With DFT-PBEsol, we obtain for Pd_i in A-lanthanum oxide (in the lowest form on its migration path) (remark: a rival form or path lies close; not checked against measurements) a lowest principal value of the elastic dipole tensor for q = +2, E_F = E_VBM (positive = expansive) of 7.7 eV, a median eigenvalue of P_ij for q = +2 and E_F = E_v (positive = lattice expansion) of 12.6 eV and a highest elastic dipole principal value for the defect with charge +2, Fermi level at the top of the valence band (expansion positive) of 18.0 eV.
With r2SCAN+rVV10, we obtain for vacancy-compensated Eu-doped Pca2₁ Hf0.5Zr0.5O2, Eu on 18.8% of cation sites and vacancies on 4.69% of O sites (stress-free, one quasi-random Hf13Zr13Eu6O61 cell) (remark: the polar phase is strongly distorted; a more distorted form of the stress-free polar phase is lower) an average anion off-centering along the polar direction, relative to the fluorite sites of 0.228 angstrom.
With DFT-r2SCAN, we obtain for the nearest metal to an H on metal at an O vacancy holding two H (charge 0) in a-InGaO (In:Ga = 2:1) (remark: such values missed their lab check; a learned potential made the glass; some sites aren't minima in HSE06; some sites include a lasting rearrangement of the glass) an arithmetic mean of the unsigned ⁷¹Ga quadrupole couplings C_Q (eQV_zz/h) at 9 such gallium sites of 18.5 MHz, a magnitude of the weakest ⁷¹Ga NMR quadrupolar coupling C_Q among 9 such Ga sites of 6.9 MHz, a largest magnitude of the ⁷¹Ga quadrupole coupling constant C_Q over 9 sites where the metal is Ga of 35.3 MHz, a std. dev. (1σ) of abs(C_Q) for ⁷¹Ga over 9 sites where the atom is Ga of 9.0 MHz, a mean absolute ⁷¹Ga quadrupolar coupling constant C_Q for the 5 GaO_3H_1 sites of 18.0 MHz and a mean absolute ⁷¹Ga quadrupolar coupling constant C_Q for the 4 GaO_4H_1 sites of 19.3 MHz.
With r2SCAN on HSE06 geometries, we obtain for the Al_Hf-W_Hf associate in baddeleyite-type hafnium oxide (charge -1, spin 1, about C1 symmetry, nucleus: Hf with 7 O at 2.04 to 2.25 Å, 3.45 Å from the atom with the most spin) (remark: hardly checked against measurements for such a metal; the isotropic part lacks core polarization) an isotropic hyperfine coupling constant of ¹⁷⁷Hf of 7.27 MHz and an axial part (A∥ − A_iso)/2 of the ¹⁷⁷Hf hyperfine tensor of 0.23 MHz.
Calculations on the Cl_O-F_i associate in baddeleyite (zirconia) (charge -1, spin 1/2, on the O site with 3 Zr at a mean 2.09 Å, about C1 symmetry) with DFT-HSE06 yield an integrated spin density summed over all Cl sites of 0.02 electrons, an integrated spin density summed over all F sites of 0.01 electrons, an integrated spin density summed over all O sites of 0.26 electrons and an integrated spin density summed over all Zr sites of 0.71 electrons.
Calculations on gaseous SnH(vinyl) (name: hydrido(vinyl)tin) with binary-encounter-Bethe (BEB) theory on G0W0 levels//ωB97X-D3(BJ) (remark: not checked against measurements) yield a total electron impact ionisation cross-section at 70 eV of 10.4 Å², a total electron impact ionisation cross-section at 100 eV of 9.68 Å², a total electron impact ionisation cross-section at 200 eV of 7.18 Å², a total electron impact ionisation cross-section at 500 eV of 4.01 Å² and a total electron impact ionisation cross-section at 1000 eV of 2.38 Å².
With HSE06 on r2SCAN geometries, we obtain for an O atom (bonded to 3 Ga; 3.00 Å from the defect) at an O vacancy with one H 2.4 Å away (charge -1; as H on metal; the missing O was bonded to 2 Ga and 1 Zn; the metals nearest to the vacant site are Ga at 1.5 Å, Zn at 1.7 Å, Ga at 2.1 Å, Ga at 2.6 Å and Ga at 2.9 Å) in amorphous Ga-Zn oxide (Ga:Zn = 5:1) (remark: such values missed their lab check; a learned potential made the glass; metals trap two of the electrons; the sign means little, as η is near 1) a NQCC C_Q for ¹⁷O of -4.89 MHz.
With RPBE on r2SCAN geometries, we obtain for Rh_N in TaN (tantalum nitride) (P-62m, #189) (rich limits set by the pure elements or spontaneous vacancies, ignoring other compounds) (remark: not checked against measurements; may not be converged with the cell's size) a solution energy of Rh under Ta-rich conditions, relative to bulk Rh of 4.62 eV and a solution energy of Rh under N-rich conditions, relative to bulk Rh of 6.59 eV.
Calculations on a Ga atom (neighbours O at 1.91, 1.96, 1.97, 1.98 and 2.18 Å; H at 1.76 Å; nearest metal Zn at 2.91 Å; 1.76 Å from the defect) at interstitial H (charge -1; as H on metal; nearest metals Ga at 1.8 Å, In at 1.9 Å, Zn at 3.0 Å, In at 3.4 Å and In at 3.4 Å) in amorphous indium gallium zinc oxide with an atomic ratio of In:Ga:Zn = 3:1:1 with r2SCAN ΔSCF (remark: not checked against measurements; a learned potential made the glass; usually not the lowest form at this charge; without the cell's charged background, about 0.2 eV higher per unit of positive charge) yield a Ga 2p XPS binding energy shift vs. the mean over Ga atoms in the defect-free film of -0.22 eV.
With B3LYP-D4/C-PCM with no outer waters, we obtain for [V(C2H5O7P2)(OH)(H2O)3]⁻ dissolved in water (octahedral, triplet, ligand bound by 2 phosphoryl O, protonated at alcohol O and phosphoryl O; ligand, in any protonation state: 1-hydroxyethane-1,1-diphosphonate) a distance from the most positive H to its bonded O atom of 0.971 angstrom, a ZPE correction of 487.5 kJ mol⁻¹ and a number of atoms directly bonded to the vanadium atom of 6.
Calculations on vanadium incorporated on the niobium sublattice in ferroelectric lithium niobate with DFT-HSE06 yield a shortest V–O separation, defect charge +4 of 1.64 angstrom, a distance of the V atom from the lattice site, charge +4 of 0.70 angstrom, a shortest V–O separation, defect charge +3 of 1.66 angstrom, a distance of the V atom from the lattice site, charge +3 of 0.49 angstrom, a shortest V–O separation, defect charge +2 of 1.66 angstrom and a distance of the V atom from the lattice site, charge +2 of 0.37 angstrom.
With DFT-PBEsol, we obtain for GeTe (germanium telluride) (R3m, #160) (polar rhombohedral structure, in biaxial tension in (0001), equal strains in the plane, free along its normal) an average biaxial true stress at 0.8% equibiaxial strain of 0.80 GPa and an average biaxial true stress at 2% equibiaxial strain of 1.89 GPa.